Simulation summary

Within DFT-HSE06, Ga3AlNBi3 (Pmm2) is found to have a mean density of states in a window of roughly ±0.2 eV centred on E_F of 0.365 states/eV per atom.
Within MS-B86bl, VAsSiO (Pmma) is found to have a mean density of states in a window of roughly ±0.2 eV centred on E_F of 0.394 states/eV per atom, a spin polarization near the Fermi level of 1.03 % and a maximum spin magnetic moment on a single atom of 1.722 Bohr magnetons.
SnGe2SeTe2 (P-3m1) (+3% biaxial strain in the (11-20) plane) was studied in DFT-PBEsol, where its mean density of states in a window of roughly ±0.2 eV centred on E_F equals 0.043 states/eV per atom, its strain energy E_s equals 15.58 meV/atom and its mean in-plane normal stress in the tension-positive convention equals 3.105 GPa.
In4SbSe3 (I4/mmm) (biaxial ε_∥ = +1%, (001) plane) was studied in LDA (VWN), where its mean density of states in a window of roughly ±0.2 eV centred on E_F equals 0.372 states/eV per atom.